Crystal	Symmetry	Case	Functional	Remark	Surface energy [J m-2]
Co2Ge3Te	P21/c, No. 14	(100) surface	r²SCAN	-	0.6
Au4In3Sb3	P3m1	(0001) surface, another cut	r²SCAN	-	0.5
Bi4O12Ti3	I-43d, No. 220	(211) surface	r²SCAN	may be polar	0.9
IPbSbSeTe	R-3m, No. 166	(10-17) surface	r2SCAN+rVV10	perhaps lowered by a distortion	0.3
Ag2LiS4V	I-4, No. 82	(001) surface	r2SCAN+rVV10	may be polar	0.9
O6PdZn4	C2/m, No. 12	(131) surface	r²SCAN	-	0.9
CaRh3Te6	P-31m, No. 162	(2-1-12) surface	r²SCAN	-	0.5
Ti3Ru5B2	P4/mbm	(100) surface	r²SCAN	-	2.6
CaGa3Ni	I4mm, No. 107	(110) surface, no spin	r²SCAN	-	1.1
BeCuGeN4P	I-4, No. 82	(123) surface	r²SCAN	may be polar	1.9
Fe2NiSi5Tb2	Ibam, No. 72	(121) surface	r²SCAN	-	1.7
Be2B2PN5	C2	(22-3) surface	r²SCAN	may be polar	2.7
Be8Ge7P16Ru	P-4, No. 81	(112) surface	r²SCAN	may be polar	1.2
Se2V	Pnnm, No. 58	(210) surface	r2SCAN+rVV10	-	0.8
O20Ta7V3	Cmmm, No. 65	(112) surface	r²SCAN	may be polar	1.6
HfRh2Ti	I4/mmm, No. 139	(112) surface	r²SCAN	-	1.6
monoclinic BaCO3	-	(100) surface	r²SCAN	-	0.4
Pd13Si2	P-1, No. 2	(11-2) surface	r²SCAN	-	1.4
AsBrS	P21/c, No. 14	(30-2) surface	r2SCAN+rVV10	-	0.2
Ag2ZnSnS4	I-4	(100) surface	r²SCAN	-	0.5
Si3Ti3V2	P63/mcm, No. 193	(0001) surface	r²SCAN	-	2.3
Cu7La6Sb8	R3, No. 146	(40-41) surface	r²SCAN	-	0.9
Sn9Te10	P4/mmm, No. 123	(100) surface	r2SCAN+rVV10	-	0.3
Ti2TcFe	P4/mmm	(113) surface	r²SCAN	-	2.7
O5STi	P4/n, No. 85	(101) surface	r2SCAN+U	-	0.6
Ga2Nb3O8	Cm	(403) surface	r²SCAN	-	0.8
Au4Pd5Sn	Cmmm, No. 65	(151) surface	GGA-PBEsol	-	1.3
LiMgSb	P63mc, No. 186	(10-11) surface	r2SCAN+rVV10	-	0.6
Mg2STe	Pna21, No. 33	(120) surface	r2SCAN+rVV10	-	0.6
Hf2PbRu	P4/nmm, No. 129	(001) surface	r²SCAN	-	0.2
LiNO2Ti2	P63/mmc, No. 194	(0001) surface	r²SCAN	-	1.0
C3Ga2N6	R-3c, No. 167	(10-11) surface	r²SCAN	-	0.5